DFT results

SrPdAuAg (space group I-4m2) was studied in DFT-PBEsol, where its bulk modulus equals 82 GPa.